Computed values

amorphous Ga2O3, Ga atom (bonded to 4 O; 3.86 Å from the defect) at an O vacancy holding one H (charge +1; as H on metal; the missing O was bonded to 3 Ga; nearest metals Ga at 1.9 Å, Ga at 2.2 Å, Ga at 2.2 Å, Ga at 3.2 Å and Ga at 3.4 Å) / r2SCAN (remark: not checked against measurements; a learned potential made the glass; without the cell's charged background, about 0.2 eV higher per unit of positive charge; with the core hole its sign may differ) / initial-state Ga 1s core-level shift (CLS) from the mean Ga binding energy in the defect-free film -0.12 eV / initial-state contribution to the Ga 1s binding energy shift, referenced to the same atom with no defect present -0.27 eV